Pb2ZrHfO6 (space group Pmm2) (using the Pb2ZrTiO6 cell parameters) was studied in GGA-PBEsol, where its nearest-neighbor distance averaged over all atoms equals 2.098 Å and its average Hf-site bond length (5 nearest neighbors) equals 2.013 Å. GaAl3O6 (space group R-3) (+2% (0001) biaxial strain, out-of-plane dimension fixed) was studied in GGA-PBEsol, where its nearest-neighbor distance averaged over all atoms equals 1.893 Å, its minimum first-shell coordination distance d_min of Al equals 1.870 Å and its longest center-to-vertex distance in the Al coordination polyhedron equals 2.023 Å. Within GGA-PBEsol, InGaMgO4 (space group R3m) (uniaxial ε_[0001] = +1%, ε_⊥ = 0) is found to have a nearest-neighbor distance averaged over all atoms of 1.996 Å, a minimum first-shell coordination distance d_min of Ga of 1.933 Å and a longest center-to-vertex distance in the Ga coordination polyhedron of 1.968 Å. Within GGA-PBE, TaNiSi2 (space group Pmn21) (using the HfNiSi2 cell parameters) (remark: doubtful: a control may not isolate what it is meant to, or may not be quite as described) is found to have a nearest-neighbor distance averaged over all atoms of 2.406 Å and an average Ta-site bond length (16 nearest neighbors) of 3.029 Å. Within GGA-PBE, Ni3Cu (space group I4/mmm) (+3% uniaxial strain along [110], other dimensions held) is found to have a nearest-neighbor distance averaged over all atoms of 2.509 Å, a minimum first-shell coordination distance d_min of Ni of 2.509 Å and a longest center-to-vertex distance in the Ni coordination polyhedron of 2.584 Å. Within r²SCAN, PtGe2 (space group Pnnm) (+2% (001) biaxial strain, out-of-plane dimension fixed) is found to have a nearest-neighbor distance averaged over all atoms of 2.559 Å, a minimum first-shell coordination distance d_min of Ge of 2.556 Å and a longest center-to-vertex distance in the Ge coordination polyhedron of 2.577 Å. Within GGA-PBEsol, YGaN2 (space group Pmc21) (using the InGaN2 cell parameters) is found to have a nearest-neighbor distance averaged over all atoms of 1.981 Å and an average Y-site bond length (4 nearest neighbors) of 2.201 Å. Within GGA-PBEsol, CoCu3Al8 (space group C2) (+1.5% biaxial strain in the (001) plane, other dimensions held) is found to have a nearest-neighbor distance averaged over all atoms of 2.469 Å, a minimum first-shell coordination distance d_min of Al of 2.467 Å and a longest center-to-vertex distance in the Al coordination polyhedron of 3.211 Å.